DFT results

With MS-PBEl, we obtain for rhombohedral Ba₄SSe₃ [R-3m] a calculated minimum vertical band gap of 2.685 eV. Calculations on monoclinic O₉Pb₃SnTiZr [Cm] (-1.5% biaxial strain in the (010) plane) with mBJ yield a calculated E_gap of 3.35 eV. Calculations on monoclinic Ag₂CuGa₂ [C2/m] with PBEsol yield a formation energy per atom of -0.01 eV per atom. With PBEsol, we obtain for cubic H₆NaRuSc [F-43m] an orientationally averaged effective hole mass (harmonic average) of 5.342 m_e, a polycrystalline shear modulus in the Voigt-Reuss-Hill approximation of 52.47 GPa, an E_VRH of 128.7 GPa, an elastic constant C11 of 152.5 GPa and an elastic constant C12 of 41.12 GPa. Calculations on tetragonal CFe₂ScV [P4/mmm] with r2SCAN (remark: doubtful: a missing or small moment may come from starting with too little spin, or none) yield an average volume per atom of 11.8 Å³ per atom. With HISS, we obtain for orthorhombic BaLi₄Sr₂ [Immm] (remark: doubtful: it relaxed to a cell whose proportions differ from the given one's by over 8%) a calculated E_gap of 0.00 eV. With r2SCAN, we obtain for NbPtPb [P-62m] a crystal density of 14.36 g/cm^3, an average nearest-neighbor distance of 2.862 angstrom, a length of lattice vector a of 7.965 angstrom, a c-axis length of 3.126 angstrom and an average Pb-site bond length (12 nearest neighbors) of 3.017 angstrom. Calculations on hexagonal FeGeMn [P6₃/mmc] with LDA yield an electronic DOS in a window of about ±0.2 eV centered on the Fermi energy of 0.783 states/eV per atom, a spin polarisation near the Fermi level of 2.17 % and a maximum local spin moment of 2.142 μ_B. Calculations on tetragonal As₂KMg₄P [P4/mmm] with GW (G0W0 from r²SCAN) yield a calculated minimum vertical band gap of 2.347 eV. Calculations on NaFeH3 [P63/mmc] (spins up-up-down-down) with r²SCAN+SOC yield a magnetic moment of 0.00 μB/atom. With PBEsol, we obtain for tetragonal Cd₆MgS₈Zn [P-42m] (at 1 GPa) an orientationally averaged effective hole mass (harmonic average) of 0.357 m_e. With r²SCAN-L, we obtain for trigonal Al₃Mg₃O₁₄Si₂Ta [P321] a formation energy per atom of -2.96 eV per atom.